According to RPBE//r²SCAN+rVV10, the etch step (*O)SiF2(CH3) + HF(g) + NH3(g) → *OH + NH3(g) + SiF3(CH3)(g) (HF breaking the last Si-O back bond, with NH3 as the proton's relay) on α-cristobalite SiO2 cut along the (101) plane and hydroxylated to 4.9 Q³ Si–OH groups per nm² (periodic slab with a lateral area of 1.63 nm²) (remark: r2SCAN+rVV10 missed its lab check on barriers; a barrierless path may exist; a higher saddle may lie on the way; the saddle covers only a later part of the step; the saddle covers only part of the step) has an energy barrier for the back reaction from the adsorbed product complex of 0.41 eV.